Simulation summary

Task: estimate the ωB97X-D3(BJ) result for the reactant complex of the gas-phase ligand exchange HfH3(CH3O) + AlH3 → HfH4 + AlH2(CH3O) (singlet).
Answer: H-Al Mayer bond order (additional bond between the two reactants) 0.61 and total Hirshfeld charge on the first reactant's atoms -0.07 e